Crystal & Symmetry & Functional & Remark & Formation energy [eV/atom] \\
\hline
trigonal CF$_{2}$In$_{2}$ & P$\bar{3}$m1 & RPA@r2SCAN & - & -0.91 \\
hexagonal Cu$_{6}$GeLi & P$\bar{6}$m2 & r2SCAN-L & doubtful: it includes the strain energy of another functional's geometry & -0.01 \\
Zr2Co2Sn & Cmmm & SOGGA & - & -0.49 \\
Ba2Pt2SnSbGe4 & Amm2 & HSE06 hybrid DFT & - & -0.71 \\
orthorhombic AuBr$_{3}$Rb$_{4}$ & Cmmm & MACE-MPA-0 (machine-learned potential) & - & -1.49 \\
SnGeSi & Imm2 & OFR2 & doubtful: it relaxed to a cell whose proportions differ from the given one's by over 8% & 0.43 \\
Pt2CoAl & P4/mmm & r2SCAN meta-GGA & - & -0.62 \\
monoclinic ordered NbSe$_{0.5}$S$_{1.5}$ & Cm & r2SCAN+D3(BJ)-ATM & - & -1.21 \\
SrMg5Sb4 & P-3m1 & PET-OMat-S+D3(BJ) (machine-learned potential) & - & -0.53 \\
trigonal ordered Sn$_{0.5}$Si$_{0.5}$C$_{3}$ & P3m1 & AM05 & doubtful: it includes the strain energy of another functional's geometry & 0.98 \\
cubic AgGaHfPd & F$\bar{4}$3m & DFT (PBEsol) & - & -0.43 \\
rhombohedral Cu$_{4}$Ni$_{2}$Sb$_{3}$Sn$_{3}$ & R32 & TPSS & doubtful: it includes the strain energy of another functional's geometry & -0.09 \\